Calculated properties

With r2SCAN+U+rVV10, we obtain for Pb₄Fe₃ScO₄(BO₃)₄ (P1̄, no. 2) a B_0 of 78 GPa.
Calculations on Ta₂CN (I4₁/amd, no. 141) with r²SCAN yield a B_0 of 329 GPa.
Calculations on LiNbO3-type lithium osmate with r²SCAN yield a B_0 of 172 GPa.
With r2SCAN+U, we obtain for Cs₁₂Ba₆MnMo₁₁O₄₈ (P1, no. 1) a B_0 of 33 GPa.
With r2SCAN+rVV10, we obtain for Cs2SrCdI6 (P21/c) a B_0 of 18 GPa.
Calculations on Fe₃TiO₆ (Pna2₁, no. 33) with r2SCAN+U yield a B_0 of 168 GPa.
Calculations on Sr7Ru2O12 (R32) with r²SCAN yield a B_0 of 98 GPa.
Calculations on trirutile-type nickel tantalate with r2SCAN+U yield a B_0 of 210 GPa.